First-principles data

Crystal, System, Functional, Remark, Reaction enthalpy at 298 K [eV]
reaction Co(acac)2(g) + CH3OH(g) → Co(s) + 4 C2H4(g) + 2 CO2(g) + HCHO(g), acac: acetylacetonate, ωB97M(2) with measured sublimation enthalpies, the same calculation in ωB97M-V missed its lab check, 3.03
reaction 1/2 [Cu(Me-amd)]2(g) + Al(CH3)3(g) → Cu(s) + Al(Me-amd)(CH3)2(g) + CH3(g), "Me-amd: N,N'-dimethylacetamidinate", ωB97M-V with measured sublimation enthalpies, this method missed its lab check, -0.30
reaction Rh(C2H4)2(acac)(g) + 7 NH3(g) → Rh(s) + 7 HCN(g) + 2 CO(g) + 29/2 H2(g), acac: acetylacetonate, CCSD(T) with measured sublimation enthalpies, -, 13.16
reaction MoH2Cp2(g) + 2 SiH3N(CH3)2(g) → MoSi2(s) + 2 CpH(g) + 2 CH3NCH2(g) + 4 H2(g), -, ωB97M(2) with measured sublimation enthalpies and rev-vdW-DF2's formation energy of the solid, the same calculation in ωB97M-V missed its lab check, 1.32
the reaction Ni(tmeda)Cl2(g) + CH3CH2OH(g) → Ni(s) + tmeda(g) + CH3CHO(g) + 2 HCl(g), tmeda: tetramethylethylenediamine, ωB97M(2) with measured sublimation enthalpies, the same calculation in ωB97M-V missed its lab check, 2.19
reaction Pt(acac)2(g) + 3/4 CH3CH(CH3)OH(g) → Pt(s) + 7/4 Hacac(g) + 3/4 CH3C(CH3)O(g) + 3/8 C2H4(g) + 1/2 CO(g), "Hacac: acetylacetone (enol), acac: acetylacetonate", CCSD(T) with measured sublimation enthalpies, -, -0.62
reaction WO2Cl2(g) + 2 H2(g) + 2/3 NH3(g) → W(s) + 1/3 N2(g) + 2 HCl(g) + 2 H2O(g), -, ωB97M(2) with measured sublimation enthalpies, the same calculation in ωB97M-V missed its lab check, 1.12